First-principles data

Calculations on a free-standing (011) film of 8 cation layers cut from monoclinic (P21/c) ZrO2 (with 1 HF taken up on each face per 38 Å² cell) with one-shot HSE06 on r2SCAN+rVV10 orbitals and geometries (remark: not checked against measurements) yield a surface energy (mean of both faces, relative to the crystal and free HF at 0 K) of 0.34 J/m2, an energy relative to the bulk monoclinic (P21/c) phase and free HF at 0 K of 101.6 meV per cation and an energy change from the bare film (per HF taken up, negative if favorable) of -2.706 eV.

With r2SCAN+rVV10, we obtain for an unsupported (001) nanosheet comprising 6 cationic layers of t-HfO2 (P42/nmc) (-3% biaxially strained bare slab, indexed to a 3.6 × 3.6 × 5.2 Å cell) (remark: not checked against measurements) a surface energy (mean of both faces, relative to the equally strained crystal) of 1.68 J/m2, an energy relative to the bulk monoclinic (P21/c) phase without strain of 670.0 meV per cation, an energy of the equally strained crystal that it was cut from relative to the bulk monoclinic (P21/c) phase without strain of 251.5 meV per cation and a magnitude of the difference between its faces' vacuum levels of 0.00 eV.

Calculations on a free-standing (010) film of 6 cation layers cut from polar orthorhombic (Pca21) Hf0.5Zr0.5O2 (polar axis c, Hf and Zr in alternate planes, at +3% biaxial strain, bare) with r2SCAN+rVV10 (remark: not checked against measurements) yield a surface energy (mean of both faces, relative to the equally strained crystal) of 2.03 J/m2, an energy relative to the bulk monoclinic (P21/c) phase without strain of 704.4 meV per cation, an energy of the equally strained crystal that it was cut from relative to the bulk monoclinic (P21/c) phase without strain of 108.3 meV per cation and a magnitude of the difference between its faces' vacuum levels of 0.00 eV.

With PBEsol on r2SCAN+rVV10 geometries, we obtain for a free-standing brookite TiO2(001) slab with 6 cation layers (indexed with a = 9.2 Å, b = 5.4 Å, c = 5.1 Å, 2 × (O → 2 F) per 50 Å² surface cell on each side) (remark: not checked against measurements) a surface energy (mean of both faces, relative to the crystal and free HF and H2O at 0 K) of -0.08 J/m2, an energy change from the bare film (per O replaced by 2 F, taking up HF and giving off H2O, negative if favorable) of -1.734 eV and a magnitude of the difference between its faces' vacuum levels of 0.22 eV.